First-principles data

| crystal | symmetry | system | method | remark | RPBE dissociative adsorption energy of NH3 (adjacent fragments) [eV] |
|---|---|---|---|---|---|
| TiMnNi4Cu3Al5 | R3m | (11-20) face | RPBE | on (11−20), N next to Cu and Ti, H to Ni and Ti | -0.87 |